First-principles data

[harmonic transition-state theory on rev-vdW-DF2] Si2Cl6(ads) → SiCl2SiCl3(ads) + Cl(ads) on TiSi2(111) (C54 phase, Si termination, F precoverage 13.2 nm⁻²), 1.36 nm² of surface per periodic cell (remark: this method missed its lab check on clean surfaces' barriers; the layer has a lower arrangement that the search missed; the surface itself rearranges; counts from the reactant's rearranged layer; the top may be too high, as its layer is in a higher form than the reactant's; the search may have missed a lower arrangement of the layer; may include a further rebuilding of the surface; the layer is metastable; the barrier may be too low, as DFT didn't follow the whole path; may be too fast, as any rise to the separated fragments isn't counted): log10 of the reactive sticking probability at 300 °C, assuming no blocking by the layer = -11.8
[harmonic transition-state theory on RPBE//rev-vdW-DF2] reaction Rh(acac)(cod)* → Rh(acac)* + cod* on Rh(211) precovered with 11.2 B per nm², 1.78 nm² cell, acac: acetylacetonate, cod: 1,5-cyclooctadiene (remark: the barrier may be far too high, as the path may not begin at the reactant's lowest pose; DFT didn't follow the whole path; may be too fast, as any rise to the separated fragments isn't counted): base-10 logarithm of the reactive sticking coefficient at 300 °C = -17.4
[harmonic transition-state theory on optB88-vdW//rev-vdW-DF2] the reaction N2H4* → 2 NH2* on Ir(111) precovered with 7.8 Cl per nm², 1.03 nm² cell (remark: the same calculation in rev-vdW-DF2 missed its lab check on clean surfaces' barriers; the search may have missed a lower arrangement of the layer; any barrier to entering the layer is left out; the saddle is mainly another motion than the bond's breaking): log10 of the reactive sticking probability at 300 °C, assuming no blocking by the layer = 0.0
[harmonic transition-state theory on r2SCAN+rVV10//rev-vdW-DF2] reaction MoO2(acac)2* → MoO2(acac)* + acac* on Mo(321) precovered with 9.0 NH per nm², 1.67 nm² cell, acac: acetylacetonate (remark: the same calculation in rev-vdW-DF2 missed its lab check on clean surfaces' barriers; the barrier may be far too high, as the path may not begin at the reactant's lowest pose; the surface itself rearranges; the layer rearranges into a higher form than its reference, and a lower one may exist; the search may have missed a lower arrangement of the layer; any barrier to entering the layer is left out; only an estimate, as no saddle converged; may be too fast, as any rise to the separated fragments isn't counted): log10 of the reactive sticking probability at 300 °C, assuming no blocking by the layer = 0.0
[harmonic transition-state theory on rev-vdW-DF2] the reaction Co(iPr-amd)2* → Co(CH3CH(CH3)NC(CH3)NC(CH3)CH3)(iPr-amd)* + H* on Co/Si-terminated CoSi(100) precovered with 3.8 I per nm², 1.56 nm² cell, iPr-amd: N,N'-diisopropylacetamidinate (remark: this method missed its lab check on clean surfaces' barriers; the program warned about an electronic state; the search may have missed a lower arrangement of the layer; any barrier to entering the layer is left out; may be too fast, as any rise to the separated fragments isn't counted): log10 of the reactive sticking probability at 300 °C, assuming no blocking by the layer = 0.0
[harmonic transition-state theory on rev-vdW-DF2] Si3H8* → SiH3SiH2* + SiH3* on the (111) face of NiSi, Ni/Si-terminated, with 8.6 CO nm⁻² preadsorbed, 1.16 nm² of surface per periodic cell (remark: this method missed its lab check on clean surfaces' barriers; the barrier may be too high, as the path starts above the reactants' lowest state; the surface itself rearranges; the layer rearranges into a higher form than its reference, and a lower one may exist): log10 of the reactive sticking probability at 300 °C, assuming no blocking by the layer = -31.2
[harmonic transition-state theory on RPBE//rev-vdW-DF2] the reaction Ru(cymene)(chd)* → Ru(cymene)* + chd* on Ru(0001) precovered with 5.0 O per nm², 1.59 nm² cell, chd: 1,3-cyclohexadiene, cymene: p-cymene (remark: the barrier may be too high, as the path starts above the reactants' lowest state; the path may rise further; any barrier to entering the layer is left out; only an estimate, as no saddle converged; may be too fast, as any rise to the separated fragments isn't counted): log10 of the reactive sticking probability at 300 °C, assuming no blocking by the layer = -28.8
[harmonic transition-state theory on optB88-vdW//rev-vdW-DF2] reaction Co(EtCp)2* → Co(EtCp)* + (EtCp)* on Si-terminated CoSi2(111) precovered with 5.4 Cl per nm², 1.49 nm² of surface per periodic cell (remark: the same calculation in rev-vdW-DF2 missed its lab check on clean surfaces' barriers; the saddle has no imaginary mode on a rigid slab; any barrier to entering the layer is left out; DFT didn't follow the whole path; the saddle is mainly another motion than the bond's breaking; may be too fast, as any rise to the separated fragments isn't counted): log10 of the reactive sticking probability at 300 °C, assuming no blocking by the layer = -4.5
[harmonic transition-state theory on r2SCAN+rVV10//rev-vdW-DF2] reaction Al(N(CH3)2)3* → Al(N(CH3)2)2* + N(CH3)2* on Al-terminated RuAl(100) precovered with 1.9 (EtCp) per nm², 1.61 nm² of surface per periodic cell (remark: the same calculation in rev-vdW-DF2 missed its lab check on clean surfaces' barriers; the layer has a lower arrangement that the search missed; the layer rearranges into a higher form than its reference, and a lower one may exist; the search may have missed a lower arrangement of the layer; may be too fast, as any rise to the separated fragments isn't counted): log10 of the reactive sticking probability at 300 °C, assuming no blocking by the layer = 0.0
[harmonic transition-state theory on optB88-vdW//rev-vdW-DF2] chlorine transfer to the surface (SiCl4* → SiCl3* + Cl*) on tetragonal WSi2(112) with Si termination and an initial Cl adatom density of 8.0 nm⁻², 1.24 nm² of surface per periodic cell (remark: the same calculation in rev-vdW-DF2 missed its lab check on clean surfaces' barriers; the layer has a lower arrangement that the search missed; the barrier may be too high, as the path starts above the reactants' lowest state; the surface itself rearranges; the layer rearranges into a higher form than its reference, and a lower one may exist; may include a further rebuilding of the surface; may be too fast, as any rise to the separated fragments isn't counted): log10 of the reactive sticking probability at 300 °C, assuming no blocking by the layer = -27.0
[harmonic transition-state theory on RPBE//rev-vdW-DF2] the reaction RuCl4* → RuCl3* + Cl* on Ru/Si-terminated CsCl-type RuSi(110) precovered with 4.1 N(CH3)2 per nm², 0.97 nm² cell (remark: the saddle has no imaginary mode on a rigid slab; the surface itself rearranges; the layer rearranges into a higher form than its reference, and a lower one may exist; any barrier to entering the layer is left out; may be too fast, as any rise to the separated fragments isn't counted): log10 of the reactive sticking probability at 300 °C, assuming no blocking by the layer = -21.4
[harmonic transition-state theory on RPBE//rev-vdW-DF2] reaction Ti(N(CH3)2)2Cl2* → Ti(N(CH3)2)2Cl* + Cl* on Al-terminated Al3Ti(110) precovered with 7.1 CH3 per nm², 1.4 nm² of surface per periodic cell (remark: the layer has a lower arrangement that the search missed; the layer rearranges into a higher form than its reference, and a lower one may exist; the search may have missed a lower arrangement of the layer; the layer is metastable; any barrier to entering the layer is left out; only an estimate, as no saddle converged; may be too fast, as any rise to the separated fragments isn't counted): log10 of the reactive sticking probability at 300 °C, assuming no blocking by the layer = -23.9
[harmonic transition-state theory on RPBE//rev-vdW-DF2] reaction Sc(Me-amd)Cp2* → Sc(cyclo[CCHCHCHCH])(Me-amd)(Cp)* + H* on Al/Sc-terminated Al3Sc(111) precovered with 2.5 CH3CH(CH2)CH3 per nm², 2.03 nm² cell, Me-amd: N,N'-dimethylacetamidinate (remark: any barrier to entering the layer is left out; may be too fast, as any rise to the separated fragments isn't counted): log10 of the reactive sticking probability at 300 °C, assuming no blocking by the layer = -29.0
[harmonic transition-state theory on optB88-vdW//rev-vdW-DF2] reaction EtCpH* → (EtCp)* + H* on Si-terminated NiSi2(111) precovered with 13.0 Si per nm², 1.15 nm² cell, EtCpH: 1-ethylcyclopentadiene (remark: the same calculation in rev-vdW-DF2 missed its lab check on clean surfaces' barriers; the barrier may be too high, as the path starts above the reactants' lowest state; the surface itself rearranges): base-10 logarithm of the reactive sticking coefficient at 300 °C = -0.5
[harmonic transition-state theory on r2SCAN+rVV10//rev-vdW-DF2] reaction Ni(tmeda)Cl2* → NiCl2* + tmeda* on Al/Ni-terminated NiAl(110) precovered with 5.5 C2H5 per nm², 1.64 nm² cell, tmeda: tetramethylethylenediamine (remark: the same calculation in rev-vdW-DF2 missed its lab check on clean surfaces' barriers; the layer has a lower arrangement that the search missed; the search may have missed a lower arrangement of the layer; any barrier to entering the layer is left out; DFT didn't follow the whole path; may be too fast, as any rise to the separated fragments isn't counted; may be bound too weakly, as this method favours another spin): log10 of the reactive sticking probability at 300 °C, assuming no blocking by the layer = -4.1
[harmonic transition-state theory on r2SCAN+rVV10//rev-vdW-DF2] (hexafluoroacetylacetonato)(1,5-cyclooctadiene) Cu H-loss step Cu(hfac)(cod)* → Cu(cyclo[CCH2CH2CHCHCH2CH2CH])(hfac)* + H* on Al-terminated θ-CuAl2(001) precovered with 1.6 CH3CH(CH2)CH3 per nm², 1.83 nm² cell, cod: 1,5-cyclooctadiene, hfac: hexafluoroacetylacetonate (remark: the same calculation in rev-vdW-DF2 missed its lab check on clean surfaces' barriers; the layer has a lower arrangement that the search missed; the barrier may be too high, as the path starts above the reactants' lowest state; the barrier may be too low, as DFT didn't follow the whole path; may be too fast, as any rise to the separated fragments isn't counted): log10 of the reactive sticking probability at 300 °C, assuming no blocking by the layer = 0.0
[harmonic transition-state theory on rev-vdW-DF2] reaction TaF5* → TaF4* + F* on Si-terminated TaSi2(10-12) precovered with 15.7 F per nm², 1.53 nm² of surface per periodic cell (remark: this method missed its lab check on clean surfaces' barriers; the layer has a lower arrangement that the search missed; the surface itself rearranges; counts from the reactant's rearranged layer; the search may have missed a lower arrangement of the layer; may include a further rebuilding of the surface; any barrier to entering the layer is left out; may be too fast, as any rise to the separated fragments isn't counted): log10 of the reactive sticking probability at 300 °C, assuming no blocking by the layer = -4.4
[harmonic transition-state theory on r2SCAN+rVV10//rev-vdW-DF2] MoO2Cl2* → MoO2Cl* + Cl* on Si-terminated Mo3Si(110) with 8.9 Si/nm² preadsorbed, 1.35 nm² of surface per periodic cell (remark: the same calculation in rev-vdW-DF2 missed its lab check on clean surfaces' barriers; no saddle, as the path falls straight to the products; may be too fast, as any rise to the separated fragments isn't counted): base-10 logarithm of the reactive sticking coefficient at 300 °C = 0.0
[harmonic transition-state theory on r2SCAN+rVV10//rev-vdW-DF2] cleavage of SiH2I2* into SiH2I* + I* on a NbSi2(10-12) slab terminated by Si and pre-covered by 7.8 CH3 per nm², 1.53 nm² of surface per periodic cell (remark: the same calculation in rev-vdW-DF2 missed its lab check on clean surfaces' barriers; the saddle has no imaginary mode on a rigid slab; the surface itself rearranges; the layer rearranges into a higher form than its reference, and a lower one may exist; may include a further rebuilding of the surface; any barrier to entering the layer is left out; an earlier saddle may be higher): log10 of the reactive sticking probability at 300 °C, assuming no blocking by the layer = -10.2
[harmonic transition-state theory on optB88-vdW//rev-vdW-DF2] elementary reaction SiH3N(CH3)2* → SiH2N(CH3)2* + H* on Si-terminated MoSi2(112) (tetragonal phase) at a preadsorbed Si coverage of 16.9 nm⁻², 1.24 nm² of surface per periodic cell (remark: the same calculation in rev-vdW-DF2 missed its lab check on clean surfaces' barriers; the layer has a lower arrangement that the search missed; the surface itself rearranges; the layer rearranges into a lower form than its reference; may be too fast, as any rise to the separated fragments isn't counted): base-10 logarithm of the reactive sticking coefficient at 300 °C = -3.7
[harmonic transition-state theory on r2SCAN+rVV10//rev-vdW-DF2] surface reaction AlH(CH3)2(ads) → Al(CH3)2(ads) + H(ads) on Al/Ir-terminated IrAl(110) initially covered with PF3 at 2.9 per nm², 1.02 nm² of surface per periodic cell (remark: the same calculation in rev-vdW-DF2 missed its lab check on clean surfaces' barriers; no saddle, as the path falls straight to the products): log10 of the reactive sticking probability at 300 °C, assuming no blocking by the layer = 0.0
[harmonic transition-state theory on RPBE//rev-vdW-DF2] reaction TiCpCl3* → TiCl3* + (Cp)* on Al-terminated γ-TiAl(110) precovered with 7.3 CH3 per nm², 1.37 nm² of surface per periodic cell (remark: the saddle has no imaginary mode on a rigid slab; the surface itself rearranges; may include the slab's own magnetism; the program warned about an electronic state; counts from the reactant's rearranged layer; a lower path may have been missed; DFT didn't follow the whole path; may be too fast, as any rise to the separated fragments isn't counted): log10 of the reactive sticking probability at 300 °C, assuming no blocking by the layer = -24.5
[harmonic transition-state theory on rev-vdW-DF2] the reaction SiH3CH3* → SiH2CH3* + H* on Si-terminated PtSi(011) (axes b < a < c) precovered with 7.6 F per nm², 1.58 nm² cell (remark: this method missed its lab check on clean surfaces' barriers; the layer has a lower arrangement that the search missed; the saddle has no imaginary mode on a rigid slab; the surface itself rearranges; counts from the reactant's rearranged layer; the top may be too high, as its layer is in a higher form than the reactant's; may include a further rebuilding of the surface; any barrier to entering the layer is left out): log10 of the reactive sticking probability at 300 °C, assuming no blocking by the layer = -6.3
[harmonic transition-state theory on rev-vdW-DF2] loss of H from Rh(CH2CHCH2)(CO)2* giving Rh(CH2CHCH)(CO)2* + H* on Si-terminated MnP-type RhSi(011), axes b < a < c, pre-dosed with 12.6 Si per nm², 1.58 nm² of surface per periodic cell (remark: this method missed its lab check on clean surfaces' barriers; the surface itself rearranges; the search may have missed a lower arrangement of the layer; may be too fast, as any rise to the separated fragments isn't counted): base-10 logarithm of the reactive sticking coefficient at 300 °C = 0.0